Computed values

crystal; space group; case; functional; remark; result
3C-SiC; -; Mo_Si defect, net spin 1 μB at charge +1 and 2 μB at charge 0; HISS; such values missed their lab check; "PL band width W(0 K) for electron capture by the +1 state 0.42 eV; 0 K emission peak width (FWHM) for capture of a VBM hole by the 0 charge state 0.42 eV"
rutile-phase TiO₂ containing 1 La and 1 Sb in place of Ti atoms per 16 formula units; -; lowest arrangement found, stress-free, space group P1, the ideal rutile cell's axes a ≤ b, single domain at 0 K and fixed strain; LDA; "the same calculation in r2SCAN+rVV10 missed its lab check; the rutile cell is partly reconstructed; the rutile cell can't hold a distortion that may lower it; a very soft mode makes the permittivity uncertain along one axis; functionals disagree over twofold along one direction; the cell is polar, so this may be a frozen ferroelectric's response; undoped rutile TiO2 comes out much too soft"; "isotropic average of the static dielectric tensor 211; ε_s along a 106; b-axis static dielectric constant 111; ε_c(0) 415"
wurtzite AlN; P63mc; Ca on Al's site next to Li on Al's site, charge -2, spin 1/2, about Cs symmetry, nucleus: Li with 4 N at 1.98 to 2.07 Å, part of the defect, 2.07 Å from the atom with the most spin; PBEsol on HSE06 geometries; -; "⁷Li isotropic hyperfine coupling constant -2.96 MHz; ⁷Li dipolar hyperfine coupling T (A∥ = a_iso + 2T) 1.82 MHz; C_Q(⁷Li) -0.16 MHz; Voronoi spin population of the atom 0.005 electrons"
δ-ZnCl₂(100) surface; -; reaction Zn(PEt3)* + 2 Cl* → Zn vacancy + ZnCl2(PEt3)(g) at a top Zn atom (originally bonded to 4 Cl), 1.82 nm² cell; HSE06-D3(BJ)//r2SCAN+rVV10; not checked against measurements; energy cost of releasing the etch product from the surface into the gas phase 2.69 eV
short-circuited Pt(111)/wurtzite Al₀.₆₇Sc₀.₃₃N(0001)/Pt(111) capacitor; -; 8 cation planes thick, ordered alloy with zigzag chains of the rarer cation, fcc Pt strained to fit the film, abrupt single-domain model, polarized from bottom to top, with one added N atom in the layer of cation plane 5 from the bottom, one per 55 Å², neutral cell; RPBE on r2SCAN+rVV10 geometries; not checked against measurements; uncorrected E_form of the added N (reference N₂, 0 K) 3.75 eV
A-La₂O₃; -; Ge_La-Vac_La, charge -1, spin 1/2, about C1 symmetry, nucleus: Ge with 4 O at 1.76 to 1.79 Å, part of the defect, 3.37 Å from the atom with the most spin; HSE06; "this charge is never the stable one; the isotropic part lacks core polarization"; "⁷³Ge hyperfine principal value A_1 (ordered by increasing magnitude) 2.05 MHz; ⁷³Ge principal hyperfine coupling constant of intermediate magnitude 2.31 MHz; ⁷³Ge A-tensor eigenvalue of largest magnitude 2.34 MHz"
the reaction Ir(CH2CHCH2)3* → Ir(CH2CHCH2)2(CH2CCH2)* + H* on Ir(111) precovered with 5.6 CO per nm²; -; 1.61 nm² cell; harmonic transition-state theory on optB88-vdW//rev-vdW-DF2; "the same calculation in rev-vdW-DF2 missed its lab check on clean surfaces' barriers; the barrier may be too low, as DFT didn't follow the whole path; any barrier to entering the layer is left out; may be too fast, as any rise to the separated fragments isn't counted"; log10 of the probability of reaction per impinging gas molecule at 300 °C, provided the layer does not block it 0.0
Si(001) surface covered with Si₄O₅N₂; -; Si dangling bond (backed by three Si, a centre of the Pb family) with added NH2 near the interface, 0.9 Å into the Si from interface 1; HSE06; "one site in one model; shallow levels aren't counted; a lower structure may be missing"; stable defect charge state q from VBM to CBM of Si 0.00 e